## the gas-phase dissociative ionization e⁻ + SnH(NMe2)2 → SnH(NMe2)⁺ + NMe2 + 2 e⁻
PBE0-D3(BJ)//ωB97X-D3(BJ) results
remark: not checked against measurements
thermochemical reaction threshold ΔE(0 K): 8.60 eV

## the gas-phase dissociative ionization e⁻ + IrOF → IrO + F⁺ + 2 e⁻
r2SCAN-D4//ωB97X-D3(BJ) results
remark: not checked against measurements; a ground state's spin is unsure
thermochemical reaction threshold ΔE(0 K): 22.95 eV

## gas-phase dissociative electron attachment e⁻ + MoCl2(PMe3)2 → MoCl(PMe3)2 + Cl⁻
B2GP-PLYP-D3(BJ)//ωB97X-D3(BJ) results
remark: not checked against measurements; a ground state's spin is unsure
thermochemical reaction threshold ΔE(0 K): 1.02 eV

## gas-phase ion-pair formation e⁻ + ZnMe(O2CH) → Zn(O2CH)⁻ (rearranged) + CH3⁺ + e⁻
PBE0-D3(BJ)//ωB97X-D3(BJ) results
remark: not checked against measurements
thermochemical reaction threshold ΔE(0 K): 11.12 eV